First-principles data

* elementary step H2O(ads) + Cl(ads) → HCl(ads) + OH(ads) on the Si-terminated (111) surface of NiSi2: harmonic transition-state theory on r2SCAN+rVV10//rev-vdW-DF2 (remark: the same calculation in rev-vdW-DF2 missed its lab check on barriers; a lower minimum lies just before the saddle) log10 of the forward reaction rate per site in s⁻¹ at unit coverages and 200 °C 10.6, log10 of the forward reaction rate per site in s⁻¹ at unit coverages and 300 °C 10.8, log10 of the forward reaction rate per site in s⁻¹ at unit coverages and 400 °C 10.9
* decomposition step of surface-bound cyclic CH2CH2CH2CHCH to cyclic CH2CH2CHCHCH plus adsorbed H on Ir(111): harmonic transition-state theory on r2SCAN+rVV10//rev-vdW-DF2 (remark: the same calculation in rev-vdW-DF2 missed its lab check on barriers) log10 of the forward rate constant in s⁻¹ at 200 °C 9.3, log10 of the forward rate constant in s⁻¹ at 300 °C 10.1, log10 of the forward rate constant in s⁻¹ at 400 °C 10.6, log10 of the reverse rate constant in s⁻¹ at 300 °C, per site at unit coverages 6.4, log10 of the reactive sticking probability at 300 °C 0.0
* cleavage of adsorbed SiHCl2 into adsorbed SiHCl and one Cl adatom on the Si-terminated (021) face of TiSi2 in the C49 structure (lattice constants ordered a < c < b): harmonic transition-state theory on rev-vdW-DF2 (remark: this method missed its lab check on barriers) log10 of the forward rate constant in s⁻¹ at 200 °C 6.5, log10 of the forward rate constant in s⁻¹ at 300 °C 7.5, log10 of the forward rate constant in s⁻¹ at 400 °C 8.3, log10 of the reverse rate constant in s⁻¹ at 300 °C, per site at unit coverages 3.6
* the reaction Al(CH3CH(CH2)CH3)2* → Al(CH3CH(CH2)CH3)* + CH3CH(CH2)CH3* on Al-terminated γ-TiAl(110): harmonic transition-state theory on optB88-vdW//rev-vdW-DF2 (remark: the same calculation in rev-vdW-DF2 missed its lab check on barriers; no saddle, as the path falls straight to the products) log10 of the forward rate constant in s⁻¹ at 200 °C 12.6, log10 of the forward rate constant in s⁻¹ at 300 °C 12.6, log10 of the forward rate constant in s⁻¹ at 400 °C 12.6, log10 of the reverse rate constant in s⁻¹ at 300 °C, per site at unit coverages 11.0
* reaction Al(Me-amd)(CH3)* → Al(Me-amd)* + CH3* on Ru(10-15), Me-amd: N,N'-dimethylacetamidinate: harmonic transition-state theory on optB88-vdW//rev-vdW-DF2 (remark: the same calculation in rev-vdW-DF2 missed its lab check on barriers) log10 of the forward rate constant in s⁻¹ at 200 °C 12.6, log10 of the forward rate constant in s⁻¹ at 300 °C 12.6, log10 of the forward rate constant in s⁻¹ at 400 °C 12.6, log10 of the reverse rate constant in s⁻¹ at 300 °C, per site at unit coverages 9.4
* loss of one H atom from adsorbed C2H2 to the Pt(111) surface, leaving CHC* and H*: harmonic transition-state theory on rev-vdW-DF2 (remark: this method missed its lab check on barriers) log10 of the forward rate constant in s⁻¹ at 200 °C 0.9, log10 of the forward rate constant in s⁻¹ at 300 °C 3.1, log10 of the forward rate constant in s⁻¹ at 400 °C 4.7, log10 of the reverse rate constant in s⁻¹ at 300 °C, per site at unit coverages 6.9, log10 of the reactive sticking probability at 300 °C 0.0
* *RhCl(CO)2 → *Rh(CO)2 + *Cl on Rh(111) predosed with hydrogen to 6.0 atoms nm⁻², cell cross-section 1.01 nm^2: harmonic transition-state theory on RPBE//rev-vdW-DF2 (remark: may be too fast, as any rise to the separated fragments isn't counted) log10 of the forward rate constant in s⁻¹ at 200 °C 10.0, log10 of the forward rate constant in s⁻¹ at 300 °C 10.4, log10 of the forward rate constant in s⁻¹ at 400 °C 10.7, decadic logarithm of the reactive sticking coefficient at 300 °C in the absence of blocking by the layer 0.0
* CH3CH* + O* -> CH3C* + OH* on Mo (111): harmonic transition-state theory on RPBE//rev-vdW-DF2 log10 of the forward reaction rate per site in s⁻¹ at unit coverages and 200 °C 4.6, log10 of the forward reaction rate per site in s⁻¹ at unit coverages and 300 °C 6.0, log10 of the forward reaction rate per site in s⁻¹ at unit coverages and 400 °C 6.9, log10 of the reverse rate constant in s⁻¹ at 300 °C, per site at unit coverages 6.5
* the reaction HCl* → Cl* + H* on Al/Ni-terminated NiAl(110) precovered with 8.5 O per nm², 0.94 nm² cell: harmonic transition-state theory on rev-vdW-DF2 (remark: this method missed its lab check on clean surfaces' barriers; the barrier may be too high, as the path starts above the reactants' lowest state; the surface itself rearranges; the layer rearranges into a higher form than its reference, and a lower one may exist) log10 of the forward rate constant in s⁻¹ at 200 °C 4.5, log10 of the forward rate constant in s⁻¹ at 300 °C 5.8, log10 of the forward rate constant in s⁻¹ at 400 °C 6.6, decadic logarithm of the reactive sticking coefficient at 300 °C in the absence of blocking by the layer -6.3
* the reaction TiBr4* + AlCl3* → AlBrCl3* + TiBr3* on Al-terminated Al3Ti(110): harmonic transition-state theory on optB88-vdW//rev-vdW-DF2 (remark: the same calculation in rev-vdW-DF2 missed its lab check on barriers; the program warned about an electronic state; close to its periodic image, so may depend on the cell's size) log10 of the forward reaction rate per site in s⁻¹ at unit coverages and 200 °C 2.4, log10 of the forward reaction rate per site in s⁻¹ at unit coverages and 300 °C 4.3, log10 of the forward reaction rate per site in s⁻¹ at unit coverages and 400 °C 5.6, log10 of the reverse rate constant in s⁻¹ at 300 °C, per site at unit coverages 10.6
* reaction Al(CH3CH(CH2)CH3)3* → Al(CH3CH(CH2)CH3)2* + CH3CH(CH2)CH3* on Al-terminated θ-CuAl2(001) precovered with 1.6 acac per nm², 1.83 nm² cell, acac: acetylacetonate: harmonic transition-state theory on RPBE//rev-vdW-DF2 (remark: only an estimate, as no saddle converged; may be too fast, as any rise to the separated fragments isn't counted; the reactant is unbound in this method, so this means little) log10 of the forward rate constant in s⁻¹ at 200 °C 12.0, log10 of the forward rate constant in s⁻¹ at 300 °C 12.1, log10 of the forward rate constant in s⁻¹ at 400 °C 12.2
* the reaction SiH2Cl2* → SiHCl2* + H* on Co/Si-terminated CoSi(100) precovered with 20.5 Co per nm², 1.17 nm² cell: harmonic transition-state theory on RPBE//rev-vdW-DF2 (remark: it may split as it lands; the saddle is mainly another motion than the bond's breaking; further bonds break past the saddle; the reactant is unbound in this method, so this means little) log10 of the forward rate constant in s⁻¹ at 200 °C 12.0, log10 of the forward rate constant in s⁻¹ at 300 °C 12.0, log10 of the forward rate constant in s⁻¹ at 400 °C 12.1
* the reaction iPr-dad* → 2 CH3CH(CH3)NCH* on Si-terminated CoSi2(111), iPr-dad: 1,4-diisopropyl-1,4-diazabutadiene: harmonic transition-state theory on r2SCAN+rVV10//rev-vdW-DF2 (remark: the same calculation in rev-vdW-DF2 missed its lab check on barriers) log10 of the forward rate constant in s⁻¹ at 200 °C 4.3, log10 of the forward rate constant in s⁻¹ at 300 °C 5.9, log10 of the forward rate constant in s⁻¹ at 400 °C 7.1, log10 of the reverse rate constant in s⁻¹ at 300 °C, per site at unit coverages 3.0, log10 of the reactive sticking probability at 300 °C 0.0
* reaction Ni(Me-amd)2* → Ni(CH3NC(CH3)NCH2)(Me-amd)* + H* on Ni/Si-terminated NiSi(111), Me-amd: N,N'-dimethylacetamidinate: harmonic transition-state theory on optB88-vdW//rev-vdW-DF2 (remark: the same calculation in rev-vdW-DF2 missed its lab check on barriers) log10 of the forward rate constant in s⁻¹ at 200 °C -1.4, log10 of the forward rate constant in s⁻¹ at 300 °C 1.0, log10 of the forward rate constant in s⁻¹ at 400 °C 2.7, log10 of the reverse rate constant in s⁻¹ at 300 °C, per site at unit coverages -8.8, log10 of the reactive sticking probability at 300 °C 0.0
* reaction Ru(Me-amd)(CO)* → Ru(Me-amd)* + CO* on Al-terminated RuAl(100), Me-amd: N,N'-dimethylacetamidinate: harmonic transition-state theory on optB88-vdW//rev-vdW-DF2 (remark: the same calculation in rev-vdW-DF2 missed its lab check on barriers) log10 of the forward rate constant in s⁻¹ at 200 °C -9.3, log10 of the forward rate constant in s⁻¹ at 300 °C -5.1, log10 of the forward rate constant in s⁻¹ at 400 °C -2.2, log10 of the reverse rate constant in s⁻¹ at 300 °C, per site at unit coverages 12.4
* reaction cyclo[CCHCHCHCH]* → CHCHCHCHC* on Ru/Si-terminated CsCl-type RuSi(110): harmonic transition-state theory on rev-vdW-DF2 (remark: this method missed its lab check on barriers) log10 of the forward rate constant in s⁻¹ at 200 °C -0.3, log10 of the forward rate constant in s⁻¹ at 300 °C 2.0, log10 of the forward rate constant in s⁻¹ at 400 °C 3.7